DFT results

formula  symmetry  system  theory  remark  E_f [eV per atom]
orthorhombic Al1 As2 Sc5 Zr1  Amm2  -  PBEsol  -  -0.73
monoclinic Mg1 O4 Sn1 Zn1  Cm  -  r2SCAN  -  -2.11
tetragonal Ca1 Cd1 Mo2 O8  I-4  -  LDA  doubtful: it includes the strain energy of another functional's geometry  -2.46
tetragonal Cr2 La3 N6  I4/mmm  spin-polarized, FM  AM05  doubtful: it includes the strain energy of another functional's geometry  -1.27
trigonal Hf1 Mo1 S6 Zr1  P-31c  -  rev-vdW-DF2  -  -1.32
rhombohedral Cl6 Cu2 Mo1  R3  -  r2SCAN+D3(BJ)  -  -0.91
tetragonal Hf2 In1 Os1  P4/mmm  -  WC  doubtful: it includes the strain energy of another functional's geometry  -0.38
orthorhombic ordered Hf0.5Zr0.5Ta3Ge2  Amm2  -  PET-OMat-S (machine-learned potential)  -  -0.41